With PBEsol (partly with r2SCAN force constants) + T-matrix and Boltzmann transport, we obtain for a lithium substitutional on carbon in 3C-silicon carbide in F$\bar{4}$3m (charge +1, 2 unpaired electrons, Li relaxed off the site, like an interstitial beside a vacancy, no free-carrier scattering, 1e20 defects/cm³) (remark: the same calculation in r2SCAN missed its lab check on dopants that give free carriers; leaves out scattering by the defect's spin or reorientation; may not be converged in the phonon mesh; from a small supercell, whose images affect the defect strongly; rough, as an atom is too loosely held to be harmonic; sensitive to a small gap between the defect's levels) a lattice thermal conductivity κ$_L$ at 300 K in the mass-only approximation for defect scattering of 475 W/(m K). Calculations on Hf on In's site in ZnInGaO4 in R3m (ordered model, charge +1, no free-carrier scattering, 1e20 defects/cm³) with r2SCAN + T-matrix and Boltzmann transport (remark: this method missed its lab check on dopants that give free carriers; the defect's scattering is probably a little low; the real, disordered material conducts heat much less well) yield a κ$_L$ ∥ c at 300 K of 15.7 W/(m K).